Calculations on an Y3Re/a-HfO2 stack with DFT (r2SCAN) (remark: a learned potential made the glass; this method failed a lab check: effective work function on HfO₂) yield a metal gate effective work function of 3.281 eV. With DFT (r2SCAN), we obtain for a crystalline NbVN2/a-ZrO2 stack, interfacial oxygen 7 nm⁻² (remark: a learned potential made the glass; this method failed its lab check) a metal gate effective work function of 5.257 eV. Calculations on In3Hf on amorphous Al2O3 with DFT (r2SCAN) (remark: a learned potential made the glass; this method failed a lab check: effective work function on HfO₂) yield a metal gate effective work function of 4.007 eV. Calculations on a crystalline HfZrC2/a-Al2O3 stack, interfacial oxygen 7 nm⁻² with DFT (r2SCAN) (remark: a learned potential made the glass; this method failed its lab check) yield a metal gate effective work function of 4.126 eV.